The F$_\text{O}$ defect in orthorhombic LaV$_{2}$O$_{6}$(IO$_{3}$) (Pbcm, orthorhombic) (4d site at (0.48, 1.0, 0.25)) was studied in r2SCAN with HSE06 band edges, where its FWHM at room temperature of the luminescence from hole capture by a centre of charge 0 equals 0.74 eV.
Within r2SCAN+rVV10 with HSE06 band edges, Li on Mg's site in Mg2Cd2TeSe3 (C2) (remark: further charges may be stable) is found to have an emission FWHM at room temperature for electron capture in charge state 0 of 0.38 eV.
K on Si's site in 4H-SiC (P63mc) (site 2a at 0 0 0) was studied in HSE06, where its FWHM at room temperature of the luminescence from hole capture by a centre of charge -1 equals 0.33 eV.
The Ti$_\text{Ta}$ defect in hexagonal BiTa$_{7}$O$_{19}$ (P$\bar{6}$c2, hexagonal) (Wyckoff 12l, x/a = 0.03, y/b = 0.33, z/c = 0.16) was studied in r2SCAN with HSE06 band edges, where its emission FWHM at room temperature for electron capture in charge state 0 equals 0.70 eV.
Within DD-RSH-CAM, the Vac$_\text{O}$ defect in wolframite-type scandium orthoniobate (P2/c, monoclinic) (at (x, y, z) = (0.28, 0.39, 0.06), Wyckoff 4g) (remark: further charges may be stable) is found to have a FWHM at room temperature of the luminescence from hole capture by a centre of charge +1 of 0.71 eV.
Hf vacancy in Hf3GeO8 (I-42m) (site 2a at 0 0 0) was studied in r2SCAN with HSE06 band edges (remark: further charges may be stable), where its emission FWHM at room temperature for electron capture in charge state -3 equals 0.75 eV.
O vacancy in Ba2DyNbO6 (Fm-3m) was studied in r2SCAN with HSE06 band edges (remark: further charges may be stable; The perfect crystal gains by a distortion that a defect or a carrier set off in another calculation, so it is probably unstable at 0 K, and these numbers are for the undistorted form), where its FWHM at room temperature of the luminescence from hole capture by a centre of charge +1 equals 0.63 eV.
Within r2SCAN with HSE06 band edges, the Au$_\text{i}$ defect in anatase titanium(IV) oxide (I4$_{1}$/amd, tetragonal) (remark: further charges may be stable) is found to have a FWHM at room temperature of the luminescence from hole capture by a centre of charge +1 of 0.63 eV.
Within r2SCAN with HSE06 band edges, the Vac$_\text{N}$ defect in tetragonal ZnGa$_{2}$GeN$_{4}$ (I$\bar{4}$2m, tetragonal) is found to have a FWHM at room temperature of the luminescence from hole capture by a centre of charge 0 of 0.47 eV.
The Fe$_\text{Nb}$ defect in monoclinic yttrium orthoniobate was studied in r2SCAN with HSE06 band edges, where its emission FWHM at room temperature for electron capture in charge state -1 equals 0.76 eV.
The Hf$_\text{i}$ defect in monoclinic Bi$_{6}$HfO$_{8}$(PO$_{4}$)$_{2}$ (C2, monoclinic) was studied in r2SCAN with HSE06 band edges (remark: further charges may be stable), where its FWHM at room temperature of the luminescence from hole capture by a centre of charge +3 equals 0.64 eV.
Within HSE06, the Li$_\text{i}$ defect in cubic dysprosium sesquioxide (remark: further charges may be stable) is found to have a FWHM at room temperature of the luminescence from hole capture by a centre of charge 0 of 0.67 eV.